Simulation summary

According to r²SCAN+rVV10 on r²SCAN geometries, cleavage through a sheet of Hf on Ir sites in the (111) plane of Ir (space group Fm-3m) (3.91 Hf per nm² or 1 per 4 primitive cells of the plane, neutral cell, cut between atomic planes 2.22 Å apart) (remark: the same calculation in r2SCAN missed its lab check) has a change in relaxed cleavage energy per hafnium atom (energy of segregation from the crystal to the cleaved surface, negative means embrittlement) of -0.12 eV and a relative change in relaxed work of separation with respect to the pure crystal of -1.3 %.